Compound & Case & Method & Remark & (0/-1) charge transition level above the VBM of amorphous InGaZnO4 [eV] \\
\hline
N substituting for O, with F added, near the a-SiO2/a-InGaZnO4 interface & 1.3 Å into the amorphous InGaZnO4 from interface 1 & r2SCAN & one site in one model; a metastable level in HSE06; the glass itself may hold the carrier; includes a wider rearrangement of the stack; its depth differs with its charge; the same calculation in HSE06 missed its lab check & 0.61 \\